DFT results

With a mean-field microkinetic model on r2SCAN+rVV10//rev-vdW-DF2 (worse than guessing on published processes), we obtain for thermal ALD of PtSi on Si-terminated PtSi(011) (axes b < a < c) from Pt(CH3)2(cod), then SiH4, then H2 (doses: 10 Pa for 2 s then 100 Pa for 10 s then 100 Pa for 10 s, with 5 s purges, cod: 1,5-cyclooctadiene) (remark: this model missed its lab check; growth from the precursor alone may be false; the model has no sink for the precursor's carbon, so any that stays limits growth; saturation is unsure, as dense layers rebuild the surface; no growth of PtSi, with solid SiC favoured; that may be false, as this functional puts deposition too far uphill; not yet steady) a net number of Pt atoms deposited per unit area per cycle at 100 °C of 0.0052 atoms/nm², a net number of Si atoms deposited per unit area per cycle at 100 °C of 0.0053 atoms/nm², a net number of Pt atoms deposited per unit area per cycle at 200 °C of 0.00 atoms/nm² and a net number of Si atoms deposited per unit area per cycle at 200 °C of 0.00 atoms/nm².